{"compound": "N grain-boundary diffusion in fcc Rh along the Σ5 (210)[001] symmetric tilt boundary", "method": "DFT (PBEsol)", "remark": "the same calculation in r2SCAN missed its lab check", "E_m of interstitial N along [001] [eV]": 0.84, "E_m of interstitial N along [1-20] [eV]": 1.06}